{"formula": "RhBO3", "sg": "R-3c", "case": "platinum incorporated on the rhodium sublattice, 1 in 8", "xc": "DD-r2SCANH", "theoretical widest gap near the Fermi level [eV]": 1.591, "theoretical gap between filled and empty levels [eV]": 0.000, "net spin moment of the cell [μB]": 1, "largest spin moment on one atom [μB]": 0.562}
{"formula": "FeCoZn", "case": "(110)-oriented film, about 10 Å thick", "xc": "DFT-PBEsol", "work function [eV]": 4.98}
{"formula": "Ta4NbMo3", "sg": "Pmmm", "case": "neutral molybdenum-on-tantalum antisite defect (next to 4 Mo and 4 Nb), 32-atom cell", "xc": "DFT-r2SCAN", "density of states within about 0.4 eV of the Fermi level [states/eV per atom]": 0.866}
{"formula": "TaNbPd", "sg": "P4/nmm", "case": "(100) facet, 8.2 Å film", "xc": "HSEsol+SOC", "remark": "doubtful: it includes the strain energy of another functional's geometry", "surface energy [J/m²]": 2.85}
{"formula": "MgRh2Zn2", "case": "(100) film, about 14 Å thick (on the ordered crystal's own axes), with Al for the outermost Zn", "xc": "DFT-PBEsol", "density of states within about 0.2 eV of the Fermi level [states/eV per atom]": 0.366}
{"formula": "Sr4Ag", "sg": "I4/m", "case": "(101) facet, 11.2 Å film", "xc": "DFT-PBEsol", "surface energy [J/m²]": 0.53}
{"formula": "CaPtSi", "sg": "P213", "case": "(001) surface, 6.3 Å film", "xc": "DFT-PBEsol", "density of states within about 0.2 eV of the Fermi level [states/eV per atom]": 0.558}
{"formula": "ScZr8", "sg": "I4/mmm", "xc": "DFT-PBEsol", "lowest optical phonon at the zone centre (negative if imaginary) [cm⁻¹]": 71.01}
{"formula": "La12PdAuIn4", "sg": "P-62m", "xc": "DFT-r2SCAN", "remark": "doubtful: the cell and its end members may not have kept one structure", "energy of mixing from La6PdIn2 and La6AuIn2 in the P-62m structure [meV/atom]": -5.295}
{"formula": "2H-AgAlO2", "case": "(10-10) facet, 12.5 Å film", "xc": "SG4", "remark": "doubtful: it includes the strain energy of another functional's geometry", "surface energy [J/m²]": 0.99}
{"formula": "LiNi2Cu9", "sg": "P-3m1", "xc": "WC", "energy of formation [eV per atom]": -0.01}
{"formula": "NaCu3ZrTeSeS2", "sg": "Cm", "xc": "SevenNet-l3i5 (machine-learned potential)", "remark": "doubtful: the cell and its end members may not have kept one structure", "energy of mixing from NaCu3ZrSe2S2 and NaCu3ZrTe2S2 in the Cmm2 structure [meV/atom]": -6.749}
{"formula": "BaIrCu", "sg": "C2/m", "case": "(100) facet, 5.3 Å film", "xc": "r2SCAN+SOC", "theoretical band gap [eV]": 0.00}
{"formula": "InGaAl2O6", "sg": "R-3", "case": "tin incorporated on the indium sublattice, 1 in 4", "xc": "DFT-r2SCAN", "lattice constant a [Å]": 5.098, "lattice constant c [Å]": 14.15, "mean distance from the doped site to its 6 nearest neighbours [Å]": 2.163, "change in volume per atom [%]": 1.149}
{"formula": "Pb8Se3Te5", "sg": "P-4m2", "xc": "HLE16", "theoretical widest gap near the Fermi level [eV]": 1.310, "theoretical gap between filled and empty levels [eV]": 1.310}
{"formula": "MgSc2MoO6", "sg": "R3", "xc": "DFT (LDA)", "largest spin moment on one atom [μB]": 0.945}